According to RPBE + defect scattering theory, Al on Y's site in Al2Y in Fd-3m (remark: not checked against measurements) has a residual resistivity per atomic percent in the dilute limit of 29.8 μΩ cm per at.%.
According to LAK + defect scattering theory, interstitial O in Au in Fm-3m has a residual resistivity per atomic percent in the dilute limit of 6.36 μΩ cm per at.%.
At the LAK + defect scattering theory level, substitutional O (O_Mo) in the off-centre configuration in MoSi2 in I4/mmm, #139 (remark: not checked against measurements; only the initial slope, as a whole at.% may add far less) shows an average residual resistivity per at.% over crystal directions, dilute limit of 84.6 μΩ cm per at.%.
At the RPBE + defect scattering theory level, the N_i defect in Rh2Si in Pnma, #62 (remark: not checked against measurements) shows an average residual resistivity per at.% over crystal directions, dilute limit of 42.1 μΩ cm per at.%.
According to r2SCAN + defect scattering theory, the Re_Al defect in Al3Sc in Pm-3m, #221 (remark: not checked against measurements) has a residual resistivity per atomic percent in the dilute limit of 30.5 μΩ cm per at.%.
At the r2SCAN + defect scattering theory level, substitutional Cl (Cl_Pd) in the off-centre configuration in PdSi in Pnma, #62 (remark: not checked against measurements) shows an average residual resistivity per at.% over crystal directions, dilute limit of 31.8 μΩ cm per at.%, an a-axis residual resistivity per atomic percent in the dilute limit of 19.5 μΩ cm per at.%, a dilute-limit defect resistivity per at.% for current along b of 37.3 μΩ cm per at.% and a dilute-limit defect resistivity per at.% for current along c of 38.6 μΩ cm per at.%.
According to RPBE + defect scattering theory, interstitial Cl in VSi2 in P6222 (remark: not checked against measurements; only the initial slope, as a whole at.% may add far less) has an average residual resistivity per at.% over crystal directions, dilute limit of 89.0 μΩ cm per at.%.
According to LAK + defect scattering theory, the Se_Mo defect in Mo in Im-3m, #229 has a residual resistivity per atomic percent in the dilute limit of 9.01 μΩ cm per at.%.
According to r2SCAN + defect scattering theory, Cl on Al's site in Al3Hf in I4/mmm (the 4d Al site, D022 structure) (remark: not checked against measurements) has an average residual resistivity per at.% over crystal directions, dilute limit of 17.1 μΩ cm per at.%, an a-axis residual resistivity per atomic percent in the dilute limit of 15.6 μΩ cm per at.% and a dilute-limit defect resistivity per at.% for current along c of 19.9 μΩ cm per at.%.
At the RPBE + defect scattering theory level, off-center C on Al's site in OsAl in Pm-3m (remark: not checked against measurements; may not be converged with the cell's size; spin-orbit coupling would change it) shows a residual resistivity per atomic percent in the dilute limit of 4.94 μΩ cm per at.%.
According to LAK + defect scattering theory, interstitial O in Al4Ca in I4/mmm (remark: not checked against measurements) has an average residual resistivity per at.% over crystal directions, dilute limit of 34.2 μΩ cm per at.%.
At the LAK + defect scattering theory level, the B_i defect in Ta in Im-3m, #229 shows a residual resistivity per atomic percent in the dilute limit of 6.63 μΩ cm per at.%.